Simulation summary

## WMoSe2S2 (P-6m2, hexagonal), niobium substitutional on tungsten
r²SCAN+rVV10 with HSE06 band edges results
(0/-) CTL above the VBM: 0.09 eV
(0/-) CTL below the CBM: 1.17 eV

## cubic Mg2Ge(110), outermost layer a half layer of Mg2Ge, subsurface Mg2Ge
r2SCAN results
displacement of surface magnesium atoms away from the middle of the slab: -0.12 angstrom
displacement of surface germanium atoms away from the middle of the slab: 0.04 angstrom